Computed values

compound; system; theory; remark; E_ads for reactive adsorption from the gas phase (negative if exothermic) [eV]
octafluorocyclobutane adsorbed on bare TiN(100); coverage 0.86 per nm², reacted: split into C4F6 (on Ti) and 2 × F (on Ti), 2 C-F bonds opened; rev-vdW-DF2; "the same calculation in r2SCAN+rVV10 missed its lab check; other products may be lower"; -3.88
Si(OEt)4 adsorbed on bare rutile SnO2(110); coverage 0.78 per nm², reacted: split into SiC6H15O3 (on O and Sn) and C2H5O (on Sn), 1 Si-O bond opened; HSE06-D3//r2SCAN+rVV10; "not checked against measurements; depends on the slab's thickness; other products may be lower"; -3.73
TaCl₅ on Ir(111) precovered with 0.25 ML O in fcc sites, (2×2) cell; coverage 0.98 per nm², reacted: split into TaCl4 (on Ir and O) and Cl (on Ir), 1 Ta-Cl bond opened; r2SCAN+rVV10; "not checked against measurements; other products may be lower"; -3.54
Cl₂/monoclinic HfO₂(1̄11) adsorption system, bare surface; coverage 0.76 per nm², reacted: split into Cl (on O) and Cl (on Hf), 1 Cl-Cl bond opened; r2SCAN+rVV10; "not checked against measurements; other products may be lower"; -1.54
InMe3 adsorbed on amorphous Al2O3 with 7.2 F per nm²; coverage 0.90 per nm², reacted: split into InC2H6 (on F) and CH3 (on Al), 1 In-C bond opened; RPBE-D3//r2SCAN+rVV10; "not checked against measurements; one small patch, and a learned potential made the glass; the surface is metastable, as it has a lower form; other products may be lower"; -1.59
hexafluoroacetylacetone (enol) adsorbed on dried amorphous SiO2, with strained, exposed Si and 1.4 free OH per nm²; coverage 0.69 per nm², reacted: split into C5HO2F6 (on Si) and H (on O), 1 O-H bond opened; RPBE-D3//r2SCAN+rVV10; "the same calculation in r2SCAN+rVV10 missed its lab check; one small patch, and a learned potential made the glass; the surface is metastable, as it has a lower form; other products may be lower"; -2.17
ZnEt2 adsorbed on bare amorphous InGaZnO4; coverage 0.86 per nm², reacted: split into ZnC2H5 (on O) and C2H5 (on In), 1 Zn-C bond opened; r2SCAN+rVV10; "not checked against measurements; one small patch, and a learned potential made the glass; other products may be lower"; -2.83
H₂Se adsorbed on the bare (0001) facet of Ru; coverage 0.99 per nm², reacted: split into Se (on Ru) and 2 × H (on Ru), 2 Se-H bonds opened; rev-vdW-DF2; "the same calculation in r2SCAN+rVV10 missed its lab check; other products may be lower"; -4.16
trisilylamine adsorbed on Mo(110), with half a layer of O in threefold hollows (2×1); coverage 0.89 per nm², reacted: split into Si3NH6 (on Mo and O) and 3 × H (on Mo), 3 Si-H bonds opened; r2SCAN+rVV10; "not checked against measurements; other products may be lower"; -3.54
OH adsorbed on β-Si3N4(0001) with 6.0 OH and 6.0 NH per nm²; coverage 0.67 per nm², reacted: OH2 (with H from the surface, unbound); rev-vdW-DF2//r2SCAN+rVV10; "not checked against measurements; the surface is metastable, as it has a lower form; other products may be lower"; -1.60
SF₄/c-TaN(100), clean surface, distorted; coverage 0.65 per nm², reacted: split into S (on Ta) and 4 × F (on Ta), 4 S-F bonds opened; vdW-DF2; "the same calculation in r2SCAN+rVV10 missed its lab check; the clean slab has a lower form in this method; the thin slab distorts; the surface is metastable, as it has a lower form"; -13.63
C₂H₄ on the Si(100)-(2×1):H surface, one H on every dimer atom; coverage 0.85 per nm², reacted: C2H5 (with H from the surface, on Si); rev-vdW-DF2//r2SCAN+rVV10; "not checked against measurements; other products may be lower"; -1.53
SiH₄ on the rutile GeO₂ (110) surface, bare; coverage 0.93 per nm², reacted: split into SiH3 (on O) and H (on Ge), 1 Si-H bond opened; rev-vdW-DF2//r2SCAN+rVV10; "not checked against measurements; depends on the slab's thickness; other products may be lower"; -1.74
SiCl₄ on wurtzite ZnO(0001) fluorinated with 5.6 nm⁻² bridging F; coverage 0.92 per nm², reacted: split into SiCl3 (on F) and Cl (on Zn), 1 Si-Cl bond opened; r2SCAN+rVV10; "not checked against measurements; the slab has an unscreened polarization field; other products may be lower"; -2.33
ZrCl₄ adsorbed on fluorinated bixbyite Y₂O₃(111) with 3.1 bridging F per nm²; coverage 0.52 per nm², reacted: split into ZrCl3 (on O and Y) and Cl (on Y), 1 Zr-Cl bond opened; r2SCAN+rVV10; "not checked against measurements; other products may be lower"; -3.70
GeH₄ adsorbed on bare TiSi₂(001), Strukturbericht type C54; coverage 0.64 per nm², reacted: split into GeH3 (on Si and Ti) and H (on Si and Ti), 1 Ge-H bond opened; RPBE; "not checked against measurements; the thin slab distorts; the surface is metastable, as it has a lower form; other products may be lower"; -0.68